Simulation summary

r2SCAN + SOC gives Ba2NCl (space group R-3m) (remark: The undoped crystal's own electrons and holes change the coefficient by 10 μV/K or more up to 10¹⁸ per cm³ at 900 K, and the second set's often at heavier doping and lower temperature too. Those values hang on the gap, and on giving electrons and holes the same relaxation time. r2SCAN usually makes a gap too narrow. HSE06 gives these bands a gap of 1.88 eV) an intrinsic Seebeck coefficient at 600 K with DOS scattering of -1017 μV K⁻¹ and an intrinsic Seebeck coefficient at 900 K with DOS scattering of -703 μV K⁻¹.